Calculated properties

* Al5N4As [I-4]: DFT (PBEsol) lowest optical phonon at the zone centre (negative if imaginary) 193.0 cm⁻¹, mean electronic relative permittivity 6.333, long-wavelength refractive index (mean over directions) 2.517